Simulation summary

compound; case; method; remark; ΔEB(O 1s, initial state) with respect to the pristine-film O average [eV]; defect-induced initial-state shift in the O 1s binding energy of the same atom [eV]
In-Ga-Zn oxide (amorphous, 3:1:1 metal atomic ratio); "O atom (bonded to 1 In, 1 Ga and 1 Zn; 3.72 Å from the defect) at an O vacancy (charge 0; the missing O was bonded to 2 In and 2 Zn; nearest metals In at 1.7 Å, Zn at 2.1 Å, In at 2.2 Å, Zn at 2.6 Å and Ga at 3.2 Å)"; r²SCAN; "not checked against measurements; a learned potential made the glass; with the core hole its sign may differ"; 0.37; -0.02
melt-quenched amorphous InGaZnO4 (quench rate 270 K/ps); "O atom (bonded to 2 Ga and 2 Zn; 3.22 Å from the defect) at an O vacancy holding two H (charge +2; as one H on metal and a hydroxyl; the missing O was bonded to 3 Zn; nearest metals Zn at 1.8 Å, Zn at 2.2 Å, Zn at 2.5 Å, Zn at 3.2 Å and In at 3.7 Å)"; r²SCAN; "not checked against measurements; a learned potential made the glass; without the cell's charged background, about 0.2 eV higher per unit of positive charge; with the core hole its sign may differ"; -0.12; -0.08